We ran r²SCAN on an In atom (bonded to 5 O; 3.89 Å from the defect) at an O vacancy holding two H (charge 0; as two H on metals; the missing O was bonded to 1 In, 1 Ga and 2 Zn; nearest metals Ga at 1.6 Å, Zn at 1.9 Å, In at 2.5 Å, Zn at 2.7 Å and Zn at 3.4 Å) in amorphous 4:2:3 indium-gallium-zinc oxide (remark: not checked against measurements; a learned potential made the glass; with the core hole its sign may differ) and found that its initial-state In 1s binding-energy shift (relative to its element's mean in the defect-free film) is 0.01 eV and its initial-state In 1s binding-energy shift (relative to the same atom without the defect) is -0.10 eV.
We ran r²SCAN on an In atom (neighbours O at 2.11, 2.11, 2.13, 2.17, 2.20 and 2.31 Å; nearest metal Zn at 2.95 Å) in amorphous 2:1:3 indium-gallium-zinc oxide (quenched structure 4, no defects) (remark: not checked against measurements; a learned potential made the glass) and found that its initial-state In 1s binding-energy shift (relative to its element's mean in the defect-free film) is -0.75 eV.
When an In atom (bonded to 6 O; 2.65 Å from the defect) at interstitial H (charge +1; as a hydroxyl; nearest metals In at 2.6 Å, Zn at 2.7 Å, In at 2.8 Å, In at 2.8 Å and Ga at 2.9 Å) in amorphous 5:1:6 indium-gallium-zinc oxide is calculated with r²SCAN (remark: not checked against measurements; a learned potential made the glass; without the cell's charged background, about 0.2 eV higher per unit of positive charge; with the core hole its sign may differ), the initial-state In 1s binding-energy shift (relative to its element's mean in the defect-free film) is 0.17 eV and the initial-state In 1s binding-energy shift (relative to the same atom without the defect) is 0.16 eV.
When an In atom (bonded to 5 O and 1 H; to 6 O without the defect; 2.04 Å from the defect) at an O vacancy holding one H (charge -1; as H on metal; the missing O was bonded to 3 In and 1 Zn; nearest metals In at 2.2 Å, In at 2.2 Å, Zn at 2.3 Å, In at 2.3 Å and In at 3.1 Å) in amorphous In-Zn mixed oxide with a molar In-to-Zn ratio of 1:2 is calculated with r²SCAN (remark: not checked against measurements; a learned potential made the glass; it may ionize in a larger cell; metals trap two of the electrons, and in HSE06 such forms are almost never as stable as charge +1; without the cell's charged background, about 0.2 eV higher per unit of positive charge; with the core hole its sign may differ), the initial-state In 1s binding-energy shift (relative to its element's mean in the defect-free film) is 0.04 eV and the initial-state In 1s binding-energy shift (relative to the same atom without the defect) is 0.34 eV.
We ran r²SCAN on an In atom (bonded to 5 O and 1 H; to 6 O without the defect; 2.08 Å from the defect) at an O vacancy holding one H (charge +1; as H on metal; the missing O was bonded to 3 In and 1 Zn; nearest metals In at 2.0 Å, Zn at 2.2 Å, In at 2.2 Å, In at 2.7 Å and Zn at 3.3 Å) in amorphous In-Zn oxide (In:Zn = 2:1) (remark: not checked against measurements; a learned potential made the glass; without the cell's charged background, about 0.2 eV higher per unit of positive charge; with the core hole its sign may differ) and found that its initial-state In 1s binding-energy shift (relative to its element's mean in the defect-free film) is -0.03 eV and its initial-state In 1s binding-energy shift (relative to the same atom without the defect) is 0.39 eV.
We ran r²SCAN on an In atom (with a share of the trapped electrons; neighbours O at 2.11, 2.25, 2.40 and 2.42 Å; nearest metal Ga at 2.63 Å; 1.39 Å from the defect) at an O vacancy with one H 3.9 Å away (charge -1; as H on metal; the missing O was bonded to 1 In and 2 Ga; the metals nearest to the vacant site are In at 1.4 Å, Ga at 1.7 Å, Zn at 2.2 Å, Ga at 2.8 Å and Zn at 3.6 Å) in amorphous 1:2:1 indium-gallium-zinc oxide (remark: not checked against measurements; a learned potential made the glass; metals trap two of the electrons, and in HSE06 such forms are almost never as stable as charge +1; without the cell's charged background, about 0.2 eV higher per unit of positive charge; with the core hole its sign may differ) and found that its initial-state In 1s binding-energy shift (relative to its element's mean in the defect-free film) is 0.60 eV and its initial-state In 1s binding-energy shift (relative to the same atom without the defect) is -0.09 eV.
When an In atom (bonded to 5 O; 2.64 Å from the defect) at interstitial H (charge -1; as a hydroxyl; nearest metals In at 2.6 Å, In at 2.6 Å, In at 2.8 Å, In at 2.9 Å and Zn at 2.9 Å) in amorphous 10:1:1 indium-gallium-zinc oxide is calculated with r²SCAN (remark: not checked against measurements; a learned potential made the glass; metals trap two of the electrons, and in HSE06 such forms are almost never as stable as charge +1; includes a lasting rearrangement of the glass; without the cell's charged background, about 0.2 eV higher per unit of positive charge; with the core hole its sign may differ), the initial-state In 1s binding-energy shift (relative to its element's mean in the defect-free film) is -0.15 eV and the initial-state In 1s binding-energy shift (relative to the same atom without the defect) is -0.11 eV.
When an In atom (bonded to 5 O; to 6 O without the defect; 3.64 Å from the defect) at two interstitial H from a split H2 (charge 0; as one H on metal and a hydroxyl; the metals nearest to either H are In at 1.8 Å, In at 2.6 Å, In at 2.6 Å, In at 2.6 Å and In at 2.7 Å) in amorphous 4:1:1 indium-gallium-zinc oxide is calculated with r²SCAN (remark: not checked against measurements; a learned potential made the glass; with the core hole its sign may differ), the initial-state In 1s binding-energy shift (relative to its element's mean in the defect-free film) is 0.19 eV and the initial-state In 1s binding-energy shift (relative to the same atom without the defect) is -0.04 eV.
When an In atom (bonded to 6 O; 2.26 Å from the defect) at an O vacancy (charge +2; the missing O was bonded to 3 In; nearest metals In at 2.2 Å, In at 2.3 Å, In at 2.4 Å, In at 3.1 Å and In at 3.2 Å) in amorphous In2O3 is calculated with r²SCAN (remark: not checked against measurements; a learned potential made the glass; without the cell's charged background, about 0.2 eV higher per unit of positive charge; with the core hole its sign may differ), the initial-state In 1s binding-energy shift (relative to its element's mean in the defect-free film) is 0.22 eV and the initial-state In 1s binding-energy shift (relative to the same atom without the defect) is -0.02 eV.
When an In atom (bonded to 6 O; to 5 O without the defect; 2.84 Å from the defect) at an O vacancy (charge +2; the missing O was bonded to 3 Ga; nearest metals Ga at 1.9 Å, Ga at 2.2 Å, Ga at 2.6 Å, In at 2.8 Å and Ga at 3.1 Å) in amorphous In-Ga oxide (In:Ga = 1:2) is calculated with r²SCAN (remark: not checked against measurements; a learned potential made the glass; includes a lasting rearrangement of the glass; without the cell's charged background, about 0.2 eV higher per unit of positive charge; with the core hole its sign may differ), the initial-state In 1s binding-energy shift (relative to its element's mean in the defect-free film) is 0.25 eV and the initial-state In 1s binding-energy shift (relative to the same atom without the defect) is 0.24 eV.
When an In atom (bonded to 6 O; to 5 O without the defect; 3.40 Å from the defect) at an O vacancy (charge +2; the missing O was bonded to 4 Zn; nearest metals Zn at 1.5 Å, Zn at 1.9 Å, Zn at 2.8 Å, Zn at 2.9 Å and Zn at 3.0 Å) in amorphous In-Zn oxide (In:Zn = 1:3) is calculated with r²SCAN (remark: not checked against measurements; a learned potential made the glass; includes a lasting rearrangement of the glass; without the cell's charged background, about 0.2 eV higher per unit of positive charge; with the core hole its sign may differ), the initial-state In 1s binding-energy shift (relative to its element's mean in the defect-free film) is -0.04 eV and the initial-state In 1s binding-energy shift (relative to the same atom without the defect) is -0.16 eV.
We ran r²SCAN on an In atom (bonded to 6 O; 3.72 Å from the defect) at interstitial H (charge -1; as H on metal; nearest metals In at 1.8 Å, In at 3.0 Å, Ga at 3.1 Å, Ga at 3.2 Å and Ga at 3.2 Å) in amorphous 1:4:1 indium-gallium-zinc oxide (remark: not checked against measurements; a learned potential made the glass; usually not the lowest form at this charge; includes a lasting rearrangement of the glass; without the cell's charged background, about 0.2 eV higher per unit of positive charge; with the core hole its sign may differ) and found that its initial-state In 1s binding-energy shift (relative to its element's mean in the defect-free film) is -0.29 eV and its initial-state In 1s binding-energy shift (relative to the same atom without the defect) is -0.09 eV.
We ran r²SCAN on an In atom (bonded to 6 O; to 7 O without the defect; 2.45 Å from the defect) at an O vacancy (charge +2; the missing O was bonded to 2 In and 2 Zn; nearest metals Zn at 2.4 Å, In at 2.5 Å, Zn at 2.7 Å, In at 2.8 Å and Zn at 2.9 Å) in amorphous In-Zn mixed oxide with a molar In-to-Zn ratio of 1:1 (remark: not checked against measurements; a learned potential made the glass; without the cell's charged background, about 0.2 eV higher per unit of positive charge; with the core hole its sign may differ) and found that its initial-state In 1s binding-energy shift (relative to its element's mean in the defect-free film) is 0.40 eV and its initial-state In 1s binding-energy shift (relative to the same atom without the defect) is 0.36 eV.
When an In atom (bonded to 5 O and 1 H; to 6 O without the defect; 2.18 Å from the defect) at an O vacancy holding one H (charge +1; as H on metal; the missing O was bonded to 3 In and 1 Ga; nearest metals In at 2.2 Å, In at 2.2 Å, In at 2.2 Å, Ga at 2.3 Å and Ga at 4.0 Å) in amorphous In-Ga mixed oxide with a molar In-to-Ga ratio of 2:1 is calculated with r²SCAN (remark: not checked against measurements; a learned potential made the glass; without the cell's charged background, about 0.2 eV higher per unit of positive charge; with the core hole its sign may differ), the initial-state In 1s binding-energy shift (relative to its element's mean in the defect-free film) is 0.06 eV and the initial-state In 1s binding-energy shift (relative to the same atom without the defect) is 0.35 eV.
When an In atom (bonded to 6 O; 2.81 Å from the defect) at interstitial H (charge -1; as a hydroxyl; nearest metals Ga at 2.6 Å, In at 2.7 Å, In at 2.8 Å, In at 3.0 Å and In at 3.4 Å) in amorphous 3:2:1 indium-gallium-zinc oxide is calculated with r²SCAN (remark: not checked against measurements; a learned potential made the glass; it may ionize in a larger cell; metals trap two of the electrons, and in HSE06 such forms are almost never as stable as charge +1; without the cell's charged background, about 0.2 eV higher per unit of positive charge; with the core hole its sign may differ), the initial-state In 1s binding-energy shift (relative to its element's mean in the defect-free film) is -0.32 eV and the initial-state In 1s binding-energy shift (relative to the same atom without the defect) is 0.07 eV.
We ran r²SCAN on an In atom (with a share of the trapped electrons; neighbours O at 2.11, 2.17 and 2.19 Å; nearest metal In at 2.80 Å; 3.25 Å from the defect) at interstitial H (charge -1; as a hydroxyl; nearest metals In at 2.6 Å, In at 2.6 Å, In at 3.0 Å, In at 3.0 Å and Ga at 3.2 Å) in amorphous In-Ga mixed oxide with a molar In-to-Ga ratio of 3:1 (remark: not checked against measurements; a learned potential made the glass; it may ionize in a larger cell; metals trap two of the electrons, and in HSE06 such forms are almost never as stable as charge +1; includes a lasting rearrangement of the glass; without the cell's charged background, about 0.2 eV higher per unit of positive charge; with the core hole its sign may differ) and found that its initial-state In 1s binding-energy shift (relative to its element's mean in the defect-free film) is 0.22 eV and its initial-state In 1s binding-energy shift (relative to the same atom without the defect) is 0.09 eV.
We ran r²SCAN on an In atom (bonded to 6 O; 3.94 Å from the defect) at an O vacancy with one H 3.0 Å away (charge -1; as H on metal; the missing O was bonded to 1 Ga and 2 Zn; the metals nearest to the vacant site are Ga at 1.6 Å, Zn at 1.7 Å, Zn at 2.0 Å, Zn at 3.0 Å and Zn at 3.2 Å) in amorphous 5:1:3 indium-gallium-zinc oxide (remark: not checked against measurements; a learned potential made the glass; it may ionize in a larger cell; metals trap two of the electrons, and in HSE06 such forms are almost never as stable as charge +1; without the cell's charged background, about 0.2 eV higher per unit of positive charge; with the core hole its sign may differ) and found that its initial-state In 1s binding-energy shift (relative to its element's mean in the defect-free film) is 0.29 eV and its initial-state In 1s binding-energy shift (relative to the same atom without the defect) is -0.05 eV.
We ran r²SCAN on an In atom (bonded to 6 O; 2.81 Å from the defect) at interstitial H (charge +1; as a hydroxyl; nearest metals In at 2.6 Å, In at 2.7 Å, In at 2.7 Å, In at 2.8 Å and In at 2.8 Å) in amorphous In-Zn oxide (In:Zn = 5:1) (remark: not checked against measurements; a learned potential made the glass; without the cell's charged background, about 0.2 eV higher per unit of positive charge; with the core hole its sign may differ) and found that its initial-state In 1s binding-energy shift (relative to its element's mean in the defect-free film) is -0.54 eV and its initial-state In 1s binding-energy shift (relative to the same atom without the defect) is -0.19 eV.
When an In atom (bonded to 6 O; 3.49 Å from the defect) at an O vacancy (charge 0; the missing O was bonded to 3 Ga; nearest metals Ga at 1.5 Å, Ga at 2.0 Å, Ga at 2.1 Å, In at 3.5 Å and Ga at 3.7 Å) in amorphous In-Ga mixed oxide with a molar In-to-Ga ratio of 1:5 is calculated with r²SCAN (remark: not checked against measurements; a learned potential made the glass; with the core hole its sign may differ), the initial-state In 1s binding-energy shift (relative to its element's mean in the defect-free film) is 0.15 eV and the initial-state In 1s binding-energy shift (relative to the same atom without the defect) is -0.10 eV.
We ran r²SCAN on an In atom (bonded to 6 O; to 5 O without the defect; 3.46 Å from the defect) at an O vacancy (charge 0; the missing O was bonded to 1 In and 2 Ga; nearest metals In at 1.3 Å, Ga at 1.6 Å, In at 3.5 Å, Ga at 3.5 Å and Ga at 3.5 Å) in amorphous In-Ga mixed oxide with a molar In-to-Ga ratio of 1:1 (remark: not checked against measurements; a learned potential made the glass; includes a lasting rearrangement of the glass; with the core hole its sign may differ) and found that its initial-state In 1s binding-energy shift (relative to its element's mean in the defect-free film) is -0.12 eV and its initial-state In 1s binding-energy shift (relative to the same atom without the defect) is 0.09 eV.
We ran r²SCAN on an In atom (bonded to 5 O; 3.97 Å from the defect) at an O vacancy holding one H (charge -1; as H on metal; the missing O was bonded to 2 In, 1 Ga and 1 Zn; nearest metals In at 1.7 Å, Zn at 2.2 Å, Ga at 2.3 Å, In at 3.1 Å and Ga at 3.4 Å) in amorphous 2:3:1 indium-gallium-zinc oxide (remark: not checked against measurements; a learned potential made the glass; it may ionize in a larger cell; metals trap two of the electrons, and in HSE06 such forms are almost never as stable as charge +1; without the cell's charged background, about 0.2 eV higher per unit of positive charge; with the core hole its sign may differ) and found that its initial-state In 1s binding-energy shift (relative to its element's mean in the defect-free film) is 0.22 eV and its initial-state In 1s binding-energy shift (relative to the same atom without the defect) is 0.29 eV.
We ran r²SCAN on an In atom (bonded to 6 O; 3.07 Å from the defect) at an O vacancy with one H 2.2 Å away (charge -1; as H on metal; the missing O was bonded to 2 In and 1 Zn; the metals nearest to the vacant site are In at 1.6 Å, Zn at 1.7 Å, In at 2.4 Å, Ga at 3.3 Å and In at 3.5 Å) in amorphous 3:1:1 indium-gallium-zinc oxide (remark: not checked against measurements; a learned potential made the glass; it may ionize in a larger cell; metals trap two of the electrons, and in HSE06 such forms are almost never as stable as charge +1; without the cell's charged background, about 0.2 eV higher per unit of positive charge; with the core hole its sign may differ) and found that its initial-state In 1s binding-energy shift (relative to its element's mean in the defect-free film) is 0.23 eV and its initial-state In 1s binding-energy shift (relative to the same atom without the defect) is -0.01 eV.